DFT results

K3GdF6 (P2_1/c, monoclinic); PBE+U; E_f -3.6 eV/atom
Zr5CrN6 (Pmmm, orthorhombic); DFT-r2SCAN (remark: doubtful: it includes the strain energy of another functional's geometry); E_f -1.8 eV/atom
TlAlPAs (Pmm2); PET-OMat-S (machine-learned potential); E_f -0.2 eV/atom
Li4FeCo3O8 (R-3m, rhombohedral); DFT (LDA) (remark: doubtful: it includes the strain energy of another functional's geometry); E_f -1.9 eV/atom
Ir2NiCoAl4 (Cmmm, orthorhombic); DFT-PBE (remark: doubtful: it includes the strain energy of another functional's geometry); E_f -0.7 eV/atom
KMnSe2O8 (P-1, triclinic); PBE+U; E_f -1.5 eV/atom
ReMoO6 (P2_1/m, monoclinic); rVV10; E_f -1.9 eV/atom
CdSnSeTe (P-6m2, hexagonal); DFT (LDA); E_f 0.0 eV/atom
In3GaO6 (R3, rhombohedral); DFT-PBEsol (remark: doubtful: it includes the strain energy of another functional's geometry); E_f -1.7 eV/atom
BaSnO2S (P4/mmm, tetragonal); DFT-PBE (remark: doubtful: it includes the strain energy of another functional's geometry); E_f -1.6 eV/atom
MoSiC2 (P3m1); PET-OMat-S (machine-learned potential); E_f 0.3 eV/atom
TiNiTl (P-62m, hexagonal); DFT-r2SCAN (remark: doubtful); E_f -0.1 eV/atom
half-Heusler ZrCoSb (F-43m, cubic); DFT-PBEsol; E_f -0.8 eV/atom
ZrNiSi2 (P4/mmm, tetragonal); DFT-PBE (remark: doubtful: it includes the strain energy of another functional's geometry); E_f -0.5 eV/atom
Sc3GaN4 (C2/m, monoclinic); DFT-r2SCAN; E_f -1.6 eV/atom
bismuth monoiodide (F-43m, cubic); vdW-DF-cx (remark: doubtful: it includes the strain energy of another functional's geometry); E_f 0.4 eV/atom [lab value: BiI (C2/m): formation enthalpy = -13.33 kcal/mol, or -0.289 eV/atom (298 K)]